Simulation summary

Hf3NbCN2 [Imm2], +1% uniaxial deformation along [001]
functional: SOGGA11
density of states within about 0.2 eV of the Fermi level: 0.413 states/eV per atom
energy relative to the unstrained cell: 1.351 meV/atom
uniaxial stress, positive in tension: 3.615 GPa

TiNbCo2Cu [P4_2/mnm]
functional: optPBE-vdW
remark: doubtful: it includes the strain energy of another functional's geometry
energy relative to the Pmc21 order: -0.495 meV/atom

MgGa2Te4 [Fmm2]
functional: r²SCAN
lattice constant a: 8.469 Å
lattice constant b: 8.476 Å
lattice constant c: 12.61 Å
density: 4.947 g/cm³
mean distance to the nearest neighbour: 2.674 Å

NaCuSe [P6_3/mmc]
functional: r²SCAN
bulk modulus: 44 GPa